Within r2SCAN with half a core hole, an O atom (neighbours Ga at 1.80 Å (which has 4 O), In at 2.11 Å (5 O), In at 2.13 Å (5 O)) in low-density amorphous InGaZnO₄ (4.75 g/cm³) (undefected host, quenched structure no. 1, broadening width 1 eV, energies corrected to reproduce the experimental peak in ZnO) (remark: such values missed their lab check; a learned potential made the glass) is found to have an onset energy of the oxygen K-edge NEXAFS spectrum at the 0.25 Mb level of 531.79 eV, a centre of gravity of the oxygen K-edge X-ray absorption spectrum over 528–548 eV of 538.72 eV, an oxygen K-edge absorption peak energy (1st of 2 peaks) of 533.7 eV and an energy position of oxygen K-edge XANES peak 2 of 2 of 537.8 eV.